DFT results

Crystal & Space group & System & expt. & Theory & Remark & Work function [eV] \\
\hline
nickel antimony sulfide (NiSbS) & P2₁3 & (001) facet, 5.9 Å thick film & - & r2SCAN meta-GGA & - & 4.64 \\
(010)-oriented PtNiSi₂ surface & Pmc2₁ & 22.9 Å thick film & - & DFT (PBE) & - & 4.66 \\
strontium disilicide (SrSi₂) & P4₁32 & (001) facet, 8.1 Å thick film & - & HSE06 hybrid DFT & doubtful & 3.52 \\
(001)-oriented CrB-type calcium monosilicide surface & Cmcm & 3.9 Å thick film & - & r2SCAN meta-GGA & - & 2.83 \\
(112̄0)-oriented In₂Bi surface & P6̄m2 & 8.1 Å thick film & - & DFT (PBEsol) & - & 3.76 \\
magnesium plumbide (Mg₂Pb) & P3̄m1 & (101̄0) facet, 14.7 Å thick film & - & r2SCAN meta-GGA & - & 3.70 \\
zirconium disilicide (ZrSi₂) & Cmcm & (001) facet, 9.2 Å thick film & ZrSi2 (Cmcm): work function 4.1 eV & DFT-LDA & - & 4.54 \\
Y2ClF & - & sheet & - & HSE06 hybrid DFT & doubtful: this k-mesh is coarse for a metal & 3.83 \\
SnCuO₂ & P4mm & nanosheet, 1 monolayer & - & r2SCAN+D3(BJ) & doubtful & 5.35 \\
(001)-oriented CrB-type strontium monosilicide surface & - & 16.2 Å thick film & - & PBE+rVV10L & - & 2.85 \\
Hf4PtCd & - & (100) film, about 12 Å thick ({001} on the underlying tetragonal axes) & - & r2SCAN meta-GGA & - & 4.25 \\
potassium (K) & - & (0001)-oriented film, thickness ≈ 8 Å & - & DFT (PBE) & - & 2.46 \\
ReWS₄ & Pm & nanosheet, 2-layer & - & DFT-LDA & - & 4.54 \\
(110)-oriented L10 NiFe surface & P4/mmm & 8.7 Å thick film & - & r2SCAN meta-GGA & - & 4.58 \\
(001)-oriented rock-salt zirconium nitride surface & Fm3̄m & 9.2 Å thick film & ZrN (Fm-3m): work function 3.9 eV & optB88-vdW & - & 2.50 \\
MnP-type PtGe & Pnma & (100) surface, 11.5 Å film & - & DFT-LDA & - & 5.06 \\
FeGa3 & P42/mnm & (100) surface, 6.2 Å film & - & DFT (PBEsol) & doubtful & 4.32 \\
tungsten mononitride (WN) & P6₃mc & (101̄0) facet, 10.0 Å thick film & WN (phase not stated): work function 5 eV (capacitor top electrode material) & DFT (PBEsol) & - & 4.90 \\
TaTiRu2 & Pmma & (100) surface, 4.4 Å film & - & DFT (PBEsol) & - & 4.46 \\
silicon carbide (SiC) & P6₃/mmc & (101̄0) facet, 7.4 Å thick film & SiC (phase not stated): work function 3.5 eV (apparent (Richardson) work function, thermionic emission) & PBE+D3 & - & 6.02 \\
(010)-oriented ordered Zr₀.₅Ti₀.₅C surface & Pmmn & 6.8 Å thick film & - & DFT (PBEsol) & - & 4.17 \\
ordered Hf₀.₅Ti₀.₅Se₂ & C2/m & nanosheet, 3-layer & - & DFT-LDA & - & 5.60 \\
(100)-oriented TiNiGe₂ surface & Pmn2₁ & 9.8 Å thick film & - & DFT (PBE) & - & 4.26 \\
(010)-oriented PdNiGe₂ surface & Pmc2₁ & 11.9 Å thick film & - & DFT (PBE) & - & 4.26 \\